Computed values

Calculations on AgCu2Al3 [P2/m] with PBEsol yield a lowest optical phonon at the zone centre (negative if imaginary) of 85.75 cm⁻¹.
Calculations on ScCu2N2I [P-6m2] with PET-MAD-S 1.6 (machine-learned potential) yield a lowest optical phonon at the zone centre (negative if imaginary) of 42.31 cm⁻¹.
Calculations on ordered Cs0.5Rb0.5O [Imm2] with SevenNet-0 (machine-learned potential) yield a lowest optical phonon at the zone centre (negative if imaginary) of 75.66 cm⁻¹.
Calculations on TaNbAl6 [C2/m] with PBEsol yield a lowest optical phonon at the zone centre (negative if imaginary) of 145.9 cm⁻¹.
Calculations on ordered In0.8Al0.2As [Cm] with PBE yield a lowest optical phonon at the zone centre (negative if imaginary) of 48.38 cm⁻¹.
Calculations on Hf3CN2 [P-3m1] with PET-OMat-S (machine-learned potential) yield a lowest optical phonon at the zone centre (negative if imaginary) of 94.45 cm⁻¹.
Calculations on ordered In0.2Ga0.8P0.2Sb0.8 [Cm] with PBEsol yield a lowest optical phonon at the zone centre (negative if imaginary) of 34.74 cm⁻¹.
Calculations on Cd2Mn3Te5 [R3m] with PET-OMat-S (machine-learned potential) (remark: not the ground state) yield a lowest optical phonon at the zone centre (negative if imaginary) of 20.17 cm⁻¹.
Calculations on BiSb3Se2Te4 [Cm] with PBE yield a lowest optical phonon at the zone centre (negative if imaginary) of 33.64 cm⁻¹.
Calculations on BiSbSe2Te [R3m] with MACE-MPA-0+D3(BJ) (machine-learned potential) yield a lowest optical phonon at the zone centre (negative if imaginary) of 50.09 cm⁻¹.
Calculations on ordered PdGe0.5Si0.5 [Pmc21] with MACE-MPA-0 (machine-learned potential) yield a lowest optical phonon at the zone centre (negative if imaginary) of 78.52 cm⁻¹.
Calculations on NiAg2Al5 [Pmm2] with EAM (force field) (remark: doubtful: it relaxed to a cell whose proportions differ from the given one's by over 8%) yield a lowest optical phonon at the zone centre (negative if imaginary) of 45.33 cm⁻¹.
Calculations on ordered W0.75Mo0.25Si2 [Cmmm] with MACE-MPA-0 (machine-learned potential) yield a lowest optical phonon at the zone centre (negative if imaginary) of 110.3 cm⁻¹.
With r2SCAN+D3(BJ), we obtain for ordered Sc0.5In0.5N [R-3m] a lowest optical phonon at the zone centre (negative if imaginary) of 142.2 cm⁻¹.
Calculations on ordered Hf0.5Ti0.5Si2 [P2/c] with SevenNet-0 (machine-learned potential) yield a lowest optical phonon at the zone centre (negative if imaginary) of 94.66 cm⁻¹.
With PBE, we obtain for In2GaPAs2 [Imm2] a lowest optical phonon at the zone centre (negative if imaginary) of 51.83 cm⁻¹.
Calculations on ordered CdS0.4Se0.4Te0.2 [I-4m2] with SevenNet-0 (machine-learned potential) yield a lowest optical phonon at the zone centre (negative if imaginary) of 29.54 cm⁻¹.
Calculations on Mn2PtNi [Pmmm] with LDA (remark: doubtful) yield a lowest optical phonon at the zone centre (negative if imaginary) of 122.4 cm⁻¹.
With LDA, we obtain for SnBiSbTe4 [R3m] a lowest optical phonon at the zone centre (negative if imaginary) of 35.49 cm⁻¹.
With PBE, we obtain for ordered Si1.5Ge0.5C [I-4m2] a lowest optical phonon at the zone centre (negative if imaginary) of 118.4 cm⁻¹.
With PET-OMat-S (machine-learned potential), we obtain for Pd2Ni3 [Immm] a lowest optical phonon at the zone centre (negative if imaginary) of 103.1 cm⁻¹.
With MACE-MPA-0 (machine-learned potential), we obtain for AgCuNiSn [Pmn21] a lowest optical phonon at the zone centre (negative if imaginary) of 58.39 cm⁻¹.
With SevenNet-0 (machine-learned potential), we obtain for ordered Mg0.5Cd0.25Zn0.25O [R-3m] a lowest optical phonon at the zone centre (negative if imaginary) of 81.72 cm⁻¹.
Calculations on HfWVC3 [P3m1] with PBE yield a lowest optical phonon at the zone centre (negative if imaginary) of 94.79 cm⁻¹.